Simulation summary

r2SCAN meta-GGA gives As substituting for Ge in CuTiGe (Pnma) (12.5% As) a length of lattice vector a of 6.290 Å, a b of 3.761 Å, a unit-cell edge length c of 7.292 Å, an avg. dopant–NN distance (9 neighbors) of 2.561 Å and a relative change in mean atomic volume of 0.039 %.
r2SCAN meta-GGA predicts that a substitutional In impurity at the Zn site (6-fold site) in TaZn$_2$ (#194) (1 out of 24) has a substitution energy E$_{sub}$ of 0.54 eV.
GAM predicts that the VW$_8$Mo$_4$(10$\bar{1}$1) surface (#166) (7.6 Å thick film) (remark: doubtful: it includes the strain energy of another functional's geometry) has a surface energy per unit area of 4.50 J/m2.
HSE06 hybrid DFT predicts that P substituting for Se in MgAl2Se4 (I-42m) (1 in 20) has a substitution energy E$_{sub}$ of 2.07 eV.
PET-OMAD-S+D3(BJ) (machine-learned potential) predicts that BaSrSI$_2$ (#1) has a B$_0$ of 23 GPa.
HSE06 hybrid DFT gives a neutral As-on-Nb antisite in BaNbAs (P4/nmm) (24-atom cell) an electronic DOS in a window of about ±0.4 eV centered on the Fermi energy of 0.377 states/eV per atom.
r2SCAN meta-GGA gives a neutral Cu antisite on the Al site in CuAl$_2$O$_4$ (#227) (supercell size: 28 atoms) an avg. 1NN radial relaxation around the defect (+ outward, − inward) of 0.086 Å and a maximum displacement of a host atom from its unrelaxed position of 0.094 Å.
DFT (PBEsol) gives the anti-CdCl2-type Cs$_2$O(11$\bar{2}$0) surface (#166) (6.2 Å thick film) a surface energy per unit area of 0.23 J/m2.
r2SCAN+SOC gives a substitutional Mo impurity at the W site (15-fold site) in W$_3$CoB$_3$ (#63) (1 out of 18) a substitution energy E$_{sub}$ of -0.22 eV.
DFT (PBEsol) gives La5NiTe2 (Pbam) (remark: without LO-TO splitting) a highest phonon wavenumber at q = 0 (without LO–TO splitting) of 142 cm-1.
PBEsol+DMFT predicts that the clinopyroxene CoGeO$_3$(001) surface (4.9 Å thick film) has a largest screened d-shell local moment in the paramagnetic phase of 2.898 μB and a highest instantaneous on-site magnetic moment of the d electrons of 2.922 μB.
r2SCAN+SOC predicts that the ScAuAgGa(110) surface (#216) (4.6 Å thick film) has an electronic DOS in a window of about ±0.2 eV centered on the Fermi energy of 0.471 states/eV per atom.